Calculated properties

CoAu2Zn8 (Immm) by DFT-r2SCAN => 3d-projected local density of states at the Fermi level per eV per cobalt atom 0.80, 5d-projected local density of states at the Fermi level per eV per gold atom 0.037, 3d-projected local density of states at the Fermi level per eV per zinc atom 0.005
SmNa<sub>2</sub>SbS<sub>4</sub> (P2/m) by DFT-r2SCAN => energy separation between the two highest valence bands 1.39 eV
P2S3 (Pmn21) by r2SCAN + SOC => spin splitting of the valence band 21 meV, SOC-induced conduction-band spin splitting 10 meV
Ra4CaU3O12 (C2/m) by r2SCAN+U shifted to the HSE06 gap => refractive index for 589 nm light polarised at an angle of 6° to the a-axis 2.08, n (λ = 589 nm, E nearly ⊥ ab) 2.42, n<sub>b</sub>(589 nm) 2.57
indium telluride (In<sub>3</sub>Te) (Pmmn) by r2SCAN+rVV10 => σ<sub>abs</sub>/V for a small spherical nanoparticle in water at λ = 400–700 nm 8.9 μm²/μm³, σ<sub>abs</sub>/V for a small spherical nanoparticle in water at λ = 700–1350 nm 2.6 μm²/μm³
Ti<sub>2</sub>TaW<sub>2</sub>Mo<sub>4</sub> intermetallic (C2/m) by DFT-r2SCAN (remark: metallic, and in good metals electrons carry most of the heat) => bulk modulus divided by modulus of rigidity 2.57, longitudinal acoustic velocity 5.39 km s⁻¹, shear wave velocity 2.73 km s⁻¹, mean acoustic wave velocity 3.06 km s⁻¹, Debye characteristic temperature 361 K, κ<sub>min</sub> 0.95 W/(m K)
Ti4CuZn3 (P4/mmm) by DFT-r2SCAN => E<sub>form</sub> -0.2 eV per atom
LiCuCoF6 (P42nm) by r2SCAN+U => NN Co–F separation 1.86 angstrom, NN Cu–F separation 1.90 angstrom, NN Li–F separation 1.93 angstrom
HoHg<sub>2</sub> intermetallic (P6/mmm) by DFT-r2SCAN (remark: metallic, and in good metals electrons carry most of the heat) => bulk modulus divided by modulus of rigidity 2.26, longitudinal acoustic velocity 3.01 km s⁻¹, shear wave velocity 1.59 km s⁻¹, mean acoustic wave velocity 1.78 km s⁻¹, Debye characteristic temperature 185 K, κ<sub>min</sub> 0.42 W/(m K)
PtSnN<sub>4</sub>H<sub>12</sub>Cl<sub>6</sub> (Cmce) by r2SCAN+rVV10 shifted to the HSE06 gap => photon energy hν at the 1 per micron onset of direct absorption 3.38 eV, theoretical excess of the optical onset over the energy gap 0.12 eV, photon energy hν at the 10 per micron onset of direct absorption 5.03 eV, α<sub>direct</sub> at λ = 589 nm 0.00 per μm, ideal solar cell efficiency for a 0.5 μm thick absorber with direct absorption only 1.5 %
La<sub>6</sub>Zn<sub>5</sub>Al intermetallic (Cmmm) by DFT-r2SCAN => unscreened Drude plasma energy 3.49 eV, lowest volume plasmon energy E<sub>p</sub> 11.80 eV, −ε′/ε″ (633 nm) 0.20, opaque-surface solar absorptance α<sub>sol</sub> 38 %, fraction of daylight transmitted by a 10-nm-thick film 20 %, energy width ΔE of the hyperbolic window 0.00 eV
Zn<sub>2</sub>GaAl<sub>2</sub> intermetallic (C2/m) by DFT-r2SCAN => ρλ product along the least favorable axis 8.47 ×10⁻¹⁶ Ω m²